Task: estimate the rev-vdW-DF2 result for monoclinic ZrSnSe2Te2 (space group Cm).
Answer: density of states within about 0.2 eV of the Fermi energy 0.305 states/eV per atom

Task: estimate the WC result for tetragonal Al5Ni2Ti (space group I4/mmm).
Answer: density of states within about 0.2 eV of the Fermi energy 0.308 states/eV per atom

Q: What does DFT (r2SCAN) give for Nb2TiGeC4 (space group P3m1) (on the lattice of Nb2TiSiC4)?
A: The density of states within about 0.2 eV of the Fermi energy is 0.442 states/eV per atom, the shear modulus (VRH average) is 57.82 GPa, the polycrystalline Young's modulus (Hill) is 159.0 GPa, the C11 is 310.1 GPa, the C12 is 149.1 GPa and the C13 is 187.1 GPa.

Q: What does DFT-PBEsol give for orthorhombic AgCo4WNb2 (space group Pmmm) ([100] axis strained uniaxially by -3%)?
A: The density of states within about 0.2 eV of the Fermi energy is 0.937 states/eV per atom, the E_strain is 6.324 meV/atom and the longitudinal stress in uniaxial tension (+) or compression (−) is -4.735 GPa.